First-principles data

Crystal & Space group & Functional & Hole eff. mass (8° from a) [m_0] & Hole effective mass along b [m_0] & Hole effective mass at 8° from the normal to the ab plane [m_0] \\
\hline
Cd$_4$GeS$_6$ & Cc, no. 9 & DFT (r2SCAN) & 0.81 & 1.3 & 3.1 \\